DFT results

We ran HSE06 + SOC on an In0.1875Ga0.8125As0.6875Sb0.3125/In0.125Al0.6875Ga0.1875As0.625Sb0.375 heterostructure (substrate: InP(001)) and found that its electron barrier from the first layer into the second is 0.742 eV, its hole barrier from the first layer into the second is 0.244 eV, its calculated first layer's gap is 0.569 eV and its calculated second layer's gap is 1.55 eV.
We ran HSE06 + SOC on AlP/GaAs0.3125P0.5Sb0.1875 on GaP(001) and found that its electron barrier from the first layer into the second is 0.508 eV, its hole barrier from the first layer into the second is -1.42 eV, its calculated first layer's gap is 2.20 eV and its calculated second layer's gap is 1.29 eV.
We ran HSE06 + SOC on an InxGa1−xSb (x = 0.1875)/AlAs1−xSbx (x = 0.625) heterostructure (substrate: GaSb(001)) and found that its electron barrier from the first layer into the second is 0.278 eV, its hole barrier from the first layer into the second is 0.623 eV, its calculated first layer's gap is 0.425 eV and its calculated second layer's gap is 1.33 eV.
When In0.4375Ga0.5625As/AlAs0.4375Sb0.5625 on In0.25Al0.75As(001) is calculated with HSE06 + SOC, the electron barrier from the first layer into the second is 0.644 eV, the hole barrier from the first layer into the second is -0.105 eV, the calculated first layer's gap is 0.743 eV and the calculated second layer's gap is 1.28 eV.
When an InxGa1−xAs (x = 0.5)/In0.1875Al0.8125As0.6875Sb0.3125 heterostructure (substrate: InP(001)) is calculated with HSE06 + SOC, the electron barrier from the first layer into the second is 0.915 eV, the hole barrier from the first layer into the second is 0.0549 eV, the calculated first layer's gap is 0.652 eV and the calculated second layer's gap is 1.62 eV.
We ran HSE06 + SOC on an In0.375Ga0.625As0.125Sb0.875/AlAs1−xSbx (x = 0.875) heterostructure (substrate: GaSb(001)) and found that its electron barrier from the first layer into the second is 0.675 eV, its hole barrier from the first layer into the second is 0.533 eV, its calculated first layer's gap is 0.300 eV and its calculated second layer's gap is 1.51 eV.
We ran HSE06 + SOC on a Si1−xGex (x = 0.1875)/Si0.0625Ge0.90625Sn0.03125 heterostructure (substrate: Si(110)) (remark: a layer has next to no gap) and found that its electron barrier from the first layer into the second is -0.00401 eV and its calculated first layer's gap is 0.955 eV.
We ran HSE06 + SOC on an InAs/In0.3125Al0.6875As0.6875Sb0.3125 heterostructure (substrate: In0.75Al0.25As(001)) and found that its electron barrier from the first layer into the second is 1.02 eV, its hole barrier from the first layer into the second is 0.0532 eV, its calculated first layer's gap is 0.316 eV and its calculated second layer's gap is 1.39 eV.
When a HgxCd1−xTe (x = 0.6875)/CdxMg1−xTe (x = 0.625) heterostructure (substrate: CdTe(001)) is calculated with HSE06 + SOC, the electron barrier from the first layer into the second is 1.16 eV, the hole barrier from the first layer into the second is 0.564 eV, the calculated first layer's gap is 0.105 eV and the calculated second layer's gap is 1.83 eV.
When In0.375Ga0.625As0.125Sb0.875/In0.25Al0.75As0.5625Sb0.4375 on GaSb(001) is calculated with HSE06 + SOC, the electron barrier from the first layer into the second is 0.437 eV, the hole barrier from the first layer into the second is 0.585 eV, the calculated first layer's gap is 0.300 eV and the calculated second layer's gap is 1.32 eV.
We ran HSE06 + SOC on a GaAs1−xSbx (x = 0.125)/InxGa1−xP (x = 0.9375) heterostructure (substrate: GaAs(001)) and found that its electron barrier from the first layer into the second is -0.114 eV, its hole barrier from the first layer into the second is 0.511 eV, its calculated first layer's gap is 1.06 eV and its calculated second layer's gap is 1.45 eV.
When a Ge1−xSnx (x = 0.125)/Ge heterostructure (substrate: Ge0.9Sn0.1(001)) is calculated with HSE06 + SOC, the electron barrier from the first layer into the second is 0.137 eV, the hole barrier from the first layer into the second is 0.0670 eV, the calculated first layer's gap is 0.280 eV and the calculated second layer's gap is 0.484 eV.
When In0.0625Ga0.9375As0.5625Sb0.4375/Al0.75Ga0.25As0.5Sb0.5 on InP(001) is calculated with HSE06 + SOC, the electron barrier from the first layer into the second is 0.575 eV, the hole barrier from the first layer into the second is 0.334 eV, the calculated first layer's gap is 0.648 eV and the calculated second layer's gap is 1.56 eV.
We ran HSE06 + SOC on an InAs/In0.625Ga0.375As0.875Sb0.125 heterostructure (substrate: In0.75Al0.25As(001)) and found that its electron barrier from the first layer into the second is 0.0791 eV, its hole barrier from the first layer into the second is -0.0737 eV, its calculated first layer's gap is 0.316 eV and its calculated second layer's gap is 0.321 eV.
We ran HSE06 + SOC on an AlxGa1−xN (x = 0.625)/InxAl1−xN (x = 0.0625) heterostructure (substrate: Al0.625Ga0.375N(0001)) and found that its electron barrier from the first layer into the second is 0.200 eV, its calculated first layer's gap is 4.61 eV and its calculated second layer's gap is 4.94 eV.
When an AlxGa1−xN (x = 0.625)/AlxGa1−xN (x = 0.875) heterostructure (substrate: AlN(0001)) is calculated with HSE06 + SOC, the electron barrier from the first layer into the second is 0.390 eV, the calculated first layer's gap is 4.69 eV and the calculated second layer's gap is 5.33 eV.
We ran HSE06 + SOC on an AlxGa1−xAs (x = 0.125)/InxAl1−xP (x = 0.125) heterostructure (substrate: GaAs(001)) and found that its electron barrier from the first layer into the second is -0.268 eV, its hole barrier from the first layer into the second is 0.778 eV, its calculated first layer's gap is 1.44 eV and its calculated second layer's gap is 1.95 eV.
We ran HSE06 + SOC on In0.6875Ga0.3125As/In0.6875Al0.3125As0.875Sb0.125 on In0.75Al0.25As(001) and found that its electron barrier from the first layer into the second is 0.348 eV, its hole barrier from the first layer into the second is 0.000939 eV, its calculated first layer's gap is 0.405 eV and its calculated second layer's gap is 0.754 eV.
When a β-Al0.25In0.25Ga1.5O3/β-(AlxGa1−x)2O3 (x = 0.75) heterostructure (substrate: β-Al1.5In0.25Ga0.25O3(010)) is calculated with a dielectric-dependent hybrid + SOC, the electron barrier from the first layer into the second is 1.61 eV, the calculated first layer's gap is 5.08 eV and the calculated second layer's gap is 6.88 eV.
We ran HSE06 + SOC on Al0.6875Ga0.3125As0.25Sb0.75/Al0.5Ga0.5As0.25Sb0.75 on InP(001) and found that its electron barrier from the first layer into the second is 0.0542 eV, its hole barrier from the first layer into the second is -0.0896 eV, its calculated first layer's gap is 1.22 eV and its calculated second layer's gap is 1.19 eV.
We ran HSE06 + SOC on an In0.125Al0.3125Ga0.5625As/ZnxCd1−xSe (x = 0.75) heterostructure (substrate: Ge(110)) (remark: this method failed a lab check: barrier for electrons) and found that its electron barrier from the first layer into the second is -0.363 eV.
When a KTaxSb1−xO3 (x = 0.5)/AgTaO3 heterostructure (substrate: NdScO3(001)) is calculated with a dielectric-dependent hybrid + SOC (remark: this method failed a lab check: barrier for electrons), the electron barrier from the first layer into the second is -0.595 eV.
We ran HSE06 + SOC on an Al0.3125Ga0.6875As0.9375Sb0.0625/AlAs heterostructure (substrate: In0.05Ga0.95As(001)) and found that its electron barrier from the first layer into the second is -0.0915 eV, its hole barrier from the first layer into the second is 0.526 eV, its calculated first layer's gap is 1.55 eV and its calculated second layer's gap is 1.98 eV.
When an InxGa1−xAs (x = 0.5625)/In0.0625Al0.625Ga0.3125As0.6875Sb0.3125 heterostructure (substrate: In0.375Al0.625As(001)) is calculated with HSE06 + SOC, the electron barrier from the first layer into the second is 0.935 eV, the hole barrier from the first layer into the second is 0.0683 eV, the calculated first layer's gap is 0.625 eV and the calculated second layer's gap is 1.63 eV.
We ran HSE06 + SOC on an In0.3125Ga0.6875As0.0625Sb0.9375/AlSb heterostructure (substrate: GaSb(001)) and found that its electron barrier from the first layer into the second is 0.625 eV, its hole barrier from the first layer into the second is 0.519 eV, its calculated first layer's gap is 0.311 eV and its calculated second layer's gap is 1.46 eV.
We ran a dielectric-dependent hybrid + SOC on PbTiO3/CaSnO3 on BaHf0.25Ti0.75O3(001) (remark: this method failed a lab check: barrier for electrons) and found that its electron barrier from the first layer into the second is 0.420 eV.
When a Si1−xGex (x = 0.96875)/Si1−xGex (x = 0.59375) heterostructure (substrate: Si0.375Ge0.625(001)) is calculated with HSE06 + SOC, the electron barrier from the first layer into the second is -0.176 eV, the hole barrier from the first layer into the second is 0.378 eV, the calculated first layer's gap is 0.729 eV and the calculated second layer's gap is 0.931 eV.
We ran HSE06 + SOC on an AlSb/In0.25Al0.75As0.25Sb0.75 heterostructure (substrate: In0.25Al0.75As0.25Sb0.75(001)) and found that its electron barrier from the first layer into the second is -0.0588 eV, its hole barrier from the first layer into the second is -0.000746 eV, its calculated first layer's gap is 1.50 eV and its calculated second layer's gap is 1.44 eV.
We ran HSE06 + SOC on an InxAl1−xAs (x = 0.5)/InxGa1−xSb (x = 0.4375) heterostructure (substrate: InAs(110)) and found that its electron barrier from the first layer into the second is 0.495 eV, its hole barrier from the first layer into the second is -0.989 eV and its calculated first layer's gap is 0.816 eV.
We ran HSE06 + SOC on an In0.25Ga0.75As0.0625Sb0.9375/In0.25Al0.75As0.375Sb0.625 heterostructure (substrate: GaSb(001)) and found that its electron barrier from the first layer into the second is 0.503 eV, its hole barrier from the first layer into the second is 0.550 eV, its calculated first layer's gap is 0.345 eV and its calculated second layer's gap is 1.40 eV.
When an InxGa1−xAs (x = 0.1875)/InxAl1−xP (x = 0.25) heterostructure (substrate: GaAs(001)) is calculated with HSE06 + SOC, the electron barrier from the first layer into the second is 0.111 eV, the hole barrier from the first layer into the second is 0.904 eV, the calculated first layer's gap is 1.03 eV and the calculated second layer's gap is 2.05 eV.
When an Al0.0625Ga0.9375As0.4375Sb0.5625/In0.5625Al0.1875Ga0.25As heterostructure (substrate: InP(001)) is calculated with HSE06 + SOC, the electron barrier from the first layer into the second is -0.402 eV, the hole barrier from the first layer into the second is 0.507 eV, the calculated first layer's gap is 0.777 eV and the calculated second layer's gap is 0.882 eV.